formula, system, method, remark, Gibbs free energy of the reactant complex relative to the separated reactants at 25 °C [kJ/mol], "G_rel of the 1st TS (Si–F formation with 2-fold H transfer, 25 °C, separated reactants as reference) [kJ/mol]", "ΔG(INT) vs. separated reactants (adduct, 25 °C) [kJ/mol]", "ΔG_TS2 (Si-O breaking + 2 H transfers, T = 25 °C, relative to the free reactants) [kJ/mol]", Gibbs free energy of the product complex relative to the separated reactants at 25 °C [kJ/mol]
the aqueous cleavage of the Si-O bond of Si(CH3)2(OH)-OSi(OH)3 (a cluster model of a low-k organosilicate) by HF with HCl, "3 further explicit waters, etchant at 1 mol/L, its parts already together, associative path", r2SCAN-D4/SMD//B3LYP-D4, this method missed its lab check, -3.2, 41.3, 41.2, 50.9, -11.3